Simulation summary

We ran r2SCAN meta-GGA on Ba6Au3Sn (P2_1/m) and found that its average Bader charge of Ba is 1.11 e, its average Bader charge of Au is -1.56 e and its average Bader charge of Sn is -2.00 e.